Crystal; Symmetry; System; Method; Remark; Result
Ca6ZrSe8 (calcium zirconium selenide); I4/mmm; P_{Se} defect (6-fold site), 1-in-16 replacement; hybrid DFT (HSE06); -; "theoretical largest gap near E_F 2.196 eV; theoretical energy separation between the highest filled and lowest empty states 0.000 eV"
Mg2Ge3O8; P6_3mc; Va_{Mg}^× defect (6-fold site), supercell of 26 atoms; hybrid DFT (HSE06); -; "theoretical largest gap near E_F 3.252 eV; theoretical energy separation between the highest filled and lowest empty states 0.037 eV; net μ_spin per cell 2 μ_B; largest atomic spin magnetic moment 0.404 μ_B"
Cu2ZnSiSSe3; P1; -; GW (G0W0 from r²SCAN); -; "theoretical largest gap near E_F 1.351 eV; theoretical energy separation between the highest filled and lowest empty states 1.351 eV"
ordered In0.875Al0.125As0.625Sb0.375; Pm; -; HSE12s; -; "theoretical largest gap near E_F 0.358 eV; theoretical energy separation between the highest filled and lowest empty states 0.358 eV"
AgCoF4 (silver cobalt fluoride); P2/m; -; hybrid DFT (HSE06); doubtful; theoretical largest gap near E_F 1.911 eV
Ga6PAs5; P31m; -; hybrid DFT (HSE06); -; "theoretical largest gap near E_F 1.539 eV; theoretical energy separation between the highest filled and lowest empty states 1.539 eV"
ordered In0.8Al0.2P0.4As0.6; Imm2; As_{In}^× defect (site 3 of 4), supercell of 30 atoms; r²SCAN+D3(BJ); -; "theoretical largest gap near E_F 0.605 eV; theoretical energy separation between the highest filled and lowest empty states 0.605 eV"
ordered Mg0.25Hg0.75Se0.5Te0.5; Cmm2; -; GW (G0W0 from r²SCAN); -; "theoretical largest gap near E_F 0.414 eV; theoretical energy separation between the highest filled and lowest empty states 0.414 eV"
Ca2LaAgF8; I4/mmm; -; ωB97X; -; "theoretical largest gap near E_F 10.41 eV; theoretical energy separation between the highest filled and lowest empty states 10.41 eV"
HfSnPtS6 (hafnium tin platinum sulfide); P3m1; Pt_{Sn}^× defect, supercell of 36 atoms; rVV10; -; "theoretical largest gap near E_F 0.730 eV; theoretical energy separation between the highest filled and lowest empty states 0.730 eV"
Cd2SnO4 (cadmium stannate); Pbam; Sn-site vanadium, 1-in-4 replacement; hybrid DFT (HSE06); -; "theoretical largest gap near E_F 2.055 eV; theoretical energy separation between the highest filled and lowest empty states 2.055 eV; net μ_spin per cell 1 μ_B; largest atomic spin magnetic moment 0.861 μ_B"
Mg3ZnO4; C2/m; Al substituting for Mg (site 3 of 3), 1 in 12; hybrid DFT (HSE06); -; "theoretical largest gap near E_F 3.885 eV; theoretical energy separation between the highest filled and lowest empty states 0.000 eV"